{"formula": "orthorhombic AgAlSSe", "sg": "I212121", "xc": "DFT-LDA", "ΔE_mix vs. I-42d AgAlSe2 and I-42d AgAlS2 [meV/atom]": 5.261}
{"formula": "monoclinic Ag2Al2SSe3", "sg": "C2", "xc": "HSE06 hybrid DFT", "remark": "doubtful: it includes the strain energy of another functional's geometry", "ΔE_mix vs. I-42d AgAlSe2 and I-42d AgAlS2 [meV/atom]": 3.934}